Simulation summary

non-crystalline In–Ga–Zn oxide with [In]:[Ga]:[Zn] = 10:1:1, O atom (bonded to 3 In at 2.04 to 2.15 Å), defect-free, quenched sample 7 by LAK on r2SCAN geometries (remark: such values missed their lab check; a learned potential made the glass) => ¹⁷O NMR quadrupolar coupling parameter C_Q 4.97 MHz
non-crystalline In–Ga–Zn oxide with [In]:[Ga]:[Zn] = 1:2:1, O atom (bonded to 2 In and 2 Zn; 3.31 Å from the defect) at an O vacancy holding one H (charge +1; as H on metal; the missing O was bonded to 1 In and 2 Ga; nearest metals Ga at 1.6 Å, Ga at 2.8 Å, In at 2.8 Å, In at 2.9 Å and Zn at 3.2 Å) by HSE06 on r2SCAN geometries (remark: such values missed their lab check; a learned potential made the glass) => ¹⁷O NMR quadrupolar coupling parameter C_Q -2.37 MHz
a-InGaZnO4 at a low density of 5.53 g/cm³, O atom (bonded to 2 Ga and 1 Zn; 3.30 Å from the defect) at an O vacancy (charge 0; the missing O was bonded to 2 In and 2 Ga; nearest metals Ga at 1.8 Å, In at 1.9 Å, Ga at 2.4 Å, In at 2.6 Å and Ga at 3.4 Å) by r2SCAN meta-GGA (remark: such values missed their lab check; a learned potential made the glass) => ¹⁷O NMR quadrupolar coupling parameter C_Q 4.53 MHz, EFG asymmetry parameter η 0.58
amorphous Ga-Zn oxide (Ga:Zn = 1:5), O atom (bonded to 4 Zn; 2.75 Å from the defect) at an O vacancy holding one H (charge -1; as H on metal; the missing O was bonded to 4 Zn; nearest metals Zn at 1.9 Å, Zn at 2.0 Å, Zn at 2.1 Å, Zn at 2.2 Å and Zn at 3.4 Å) by LAK on r2SCAN geometries (remark: such values missed their lab check; a learned potential made the glass; it may ionize in a larger cell; metals trap two of the electrons, and in HSE06 such forms are almost never as stable as charge +1) => ¹⁷O NMR quadrupolar coupling parameter C_Q 1.60 MHz
amorphous Ga-Zn oxide (Ga:Zn = 1:1), O atom (bonded to 2 Ga and 1 Zn; 3.35 Å from the defect) at interstitial H (charge +1; as a hydroxyl; nearest metals Ga at 2.4 Å, Zn at 2.7 Å, Ga at 2.8 Å, Zn at 2.8 Å and Ga at 3.4 Å) by HSE06 on r2SCAN geometries (remark: such values missed their lab check; a learned potential made the glass; the sign means little, as η is near 1) => ¹⁷O NMR quadrupolar coupling parameter C_Q -4.57 MHz
amorphous oxide of In and Zn in the atomic ratio 5:1, O atom (bonded to 3 In and 1 Zn; to 2 In and 1 Zn without the defect; 3.25 Å from the defect) at an O vacancy (charge +2; the missing O was bonded to 3 In and 1 Zn; nearest metals Zn at 1.3 Å, In at 2.3 Å, In at 2.4 Å, In at 2.9 Å and Zn at 3.2 Å) by r2SCAN meta-GGA (remark: such values missed their lab check; a learned potential made the glass; includes a lasting rearrangement of the glass) => ¹⁷O NMR quadrupolar coupling parameter C_Q -3.43 MHz, EFG asymmetry parameter η 0.42
non-crystalline In–Ga–Zn oxide with [In]:[Ga]:[Zn] = 1:3:6, O atom (bonded to 4 Zn; 2.60 Å from the defect) at an O vacancy holding one H (charge -1; as H on metal; the missing O was bonded to 1 Ga and 3 Zn; nearest metals Zn at 1.5 Å, Ga at 1.7 Å, Zn at 2.0 Å, Zn at 2.3 Å and Ga at 3.5 Å) by r2SCAN meta-GGA (remark: such values missed their lab check; a learned potential made the glass; metals trap two of the electrons, and in HSE06 such forms are almost never as stable as charge +1) => ¹⁷O NMR quadrupolar coupling parameter C_Q -2.23 MHz, EFG asymmetry parameter η 0.67
amorphous oxide of In and Ga in the atomic ratio 1:5, O atom (bonded to 3 Ga; 2.73 Å from the defect) at an O vacancy (charge 0; the missing O was bonded to 3 Ga; nearest metals Ga at 1.5 Å, Ga at 1.5 Å, Ga at 3.4 Å, Ga at 3.7 Å and Ga at 3.7 Å) by LAK on r2SCAN geometries (remark: such values missed their lab check; a learned potential made the glass; includes a lasting rearrangement of the glass) => ¹⁷O NMR quadrupolar coupling parameter C_Q 5.62 MHz
non-crystalline In–Ga–Zn oxide with [In]:[Ga]:[Zn] = 1:3:2, O atom (bonded to 2 In and 2 Ga; 2.97 Å from the defect) (the lower in coupling of 2 such) at interstitial H (charge -1; as a hydroxyl; nearest metals Zn at 2.7 Å, Ga at 2.7 Å, Ga at 2.9 Å, In at 2.9 Å and Ga at 3.2 Å) by HSE06 on r2SCAN geometries (remark: such values missed their lab check; a learned potential made the glass; metals trap two of the electrons, and in HSE06 such forms are almost never as stable as charge +1) => ¹⁷O NMR quadrupolar coupling parameter C_Q -1.30 MHz
amorphous oxide of In and Ga in the atomic ratio 1:2, O atom (bonded to 2 In and 1 Ga; 2.18 Å from the defect) at an O vacancy with two H 3.5 and 4.1 Å away (charge 0; as two H on metals; the missing O was bonded to 1 In and 2 Ga; the metals nearest to the vacant site are Ga at 2.0 Å, In at 2.0 Å, Ga at 2.3 Å, In at 3.0 Å and In at 3.5 Å) by LAK on r2SCAN geometries (remark: such values missed their lab check; a learned potential made the glass) => ¹⁷O NMR quadrupolar coupling parameter C_Q 5.32 MHz
amorphous Ga-Zn oxide (Ga:Zn = 5:1), O atom (bonded to 3 Ga; 3.08 Å from the defect) at an O vacancy with one H 3.9 Å away (charge -1; as H on metal; the missing O was bonded to 2 Ga and 2 Zn; the metals nearest to the vacant site are Ga at 1.4 Å, Ga at 1.7 Å, Ga at 2.1 Å, Ga at 3.0 Å and Ga at 3.6 Å) by HSE06 on r2SCAN geometries (remark: such values missed their lab check; a learned potential made the glass; metals trap two of the electrons) => ¹⁷O NMR quadrupolar coupling parameter C_Q 5.50 MHz
non-crystalline In–Ga–Zn oxide with [In]:[Ga]:[Zn] = 2:1:2, O atom (bonded to 2 In and 2 Zn at 2.03 to 2.22 Å), defect-free, quenched sample 5 by LAK on r2SCAN geometries (remark: such values missed their lab check; a learned potential made the glass; the sign means little, as η is near 1) => ¹⁷O NMR quadrupolar coupling parameter C_Q 2.38 MHz
amorphous oxide of In and Zn in the atomic ratio 2:1, O atom (bonded to 2 In and 2 Zn; 3.50 Å from the defect) at interstitial H (charge +1; as a hydroxyl; nearest metals Zn at 2.3 Å, In at 2.6 Å, In at 2.7 Å, In at 2.7 Å and In at 2.8 Å) by r2SCAN meta-GGA (remark: such values missed their lab check; a learned potential made the glass; the structure isn't a minimum in HSE06) => ¹⁷O NMR quadrupolar coupling parameter C_Q -2.14 MHz, EFG asymmetry parameter η 0.72
amorphous oxide of Ga and Zn in the atomic ratio 2:1, O atom (bonded to 2 Ga and 1 Zn; 2.81 Å from the defect) at an O vacancy holding two H (charge 0; as two H on metals; the missing O was bonded to 2 Ga and 2 Zn; nearest metals Zn at 1.7 Å, Ga at 2.0 Å, Ga at 2.2 Å, Zn at 2.4 Å and Zn at 3.5 Å) by HSE06 on r2SCAN geometries (remark: such values missed their lab check; a learned potential made the glass; the sign means little, as η is near 1) => ¹⁷O NMR quadrupolar coupling parameter C_Q 5.10 MHz
non-crystalline In–Ga–Zn oxide with [In]:[Ga]:[Zn] = 5:1:6, O atom (bonded to 2 In and 2 Zn at 2.00 to 2.10 Å), defect-free, quenched sample 5 by LAK on r2SCAN geometries (remark: such values missed their lab check; a learned potential made the glass) => ¹⁷O NMR quadrupolar coupling parameter C_Q 2.90 MHz
amorphous In-Zn oxide (In:Zn = 1:3), O atom (bonded to 1 In and 3 Zn; 3.07 Å from the defect) at an O vacancy holding one H (charge -1; as H on metal; the missing O was bonded to 1 In and 3 Zn; nearest metals Zn at 1.9 Å, Zn at 2.1 Å, Zn at 2.1 Å, In at 2.2 Å and Zn at 3.1 Å) by LAK on r2SCAN geometries (remark: such values missed their lab check; a learned potential made the glass; it may ionize in a larger cell; metals trap two of the electrons, and in HSE06 such forms are almost never as stable as charge +1) => ¹⁷O NMR quadrupolar coupling parameter C_Q 3.86 MHz